According to r2SCAN, CaIn₃Pd₄ [Im3̄m] (remark: doubtful) has an enthalpy of mixing ΔH_mix from the Pm3̄m end members CaPd and InPd of -35.37 meV/atom.